At the hybrid DFT (HSE06) level, a neutral Y vacancy in La2YSn (P4/mmm) (32-atom cell) shows an average DOS within approximately ±0.4 eV of the Fermi level of 1.000 states/eV per atom.

At the rVV10 level, a sheet of BiSF (Pnma, orthorhombic) (layer count 2) shows a mean distance to the closest neighbouring atom of 2.510 Å, a separation of the outermost nuclei along the surface normal of 7.532 Å and a mean interlayer distance of 4.413 Å.

According to DFT (PBEsol), the (0001) facet of MnCo3 (R-3m, rhombohedral) (3.9 Å thick film) (remark: doubtful: the cells may be in different spin or electronic states, so their differences needn't come from the stated change) has a γ_surf of 2.76 J m⁻².

At the r2SCAN+rVV10 level, a sheet of Li2HfBr6 (P-31m, trigonal) (layer count 2) shows a valence band maximum below the vacuum level of 7.63 eV.